crystal; space group; system; method; result; experiment
AlMgSi; P4/nmm; -; PBEsol; lowest ω_opt(Γ) (< 0 if imaginary) 128.2 cm⁻¹; -
Mn3CuV2O9; P3c1; -; r²SCAN; magnetic moment 0.93 μB per atom; -
Bi2O3; P-3m1; -; r²SCAN; calculated energy band gap 1.48 eV; Bi2O3 (α): band gap = 2.85 eV (indirect)
RuIr5; C2/m; -1.2% uniaxial strain along [001]; r²SCAN; "mean density of states in a window of roughly ±0.2 eV centred on E_F 0.808 states/eV per atom; ΔE vs. the undeformed cell 4.021 meV atom⁻¹; uniaxial stress (+ tensile, − compressive) -7.772 GPa"; -
GeSi5; P-6m2; -; r²SCAN; volume per atom 20.5 Å³ per atom; -
SnAl2SrO6; I-42m; -; r²SCAN; "density 5.730 g cm⁻³; average nearest-neighbor distance 1.981 angstrom; lattice constant a 5.282 angstrom; unit-cell edge length c 7.402 angstrom; mean distance between the tin site and the 4 closest atoms 2.099 angstrom"; -
SnCuAg2; Pmm2; -; PBE; volume per atom 18.3 Å³ per atom; -
CrCl3; -; two-dimensional structure, +2% biaxial strain in its plane; PBEsol; "maximum site-projected spin moment 2.651 μ_B; ΔE vs. the undeformed cell 4.523 meV atom⁻¹; average in-plane stress (tensile positive) 0.926 N/m"; -